Simulation summary

DFT-r2SCAN predicts that RbAgC2 [P-6m2] has a high-frequency dielectric constant ε_∞ (r2SCAN) of 2.67.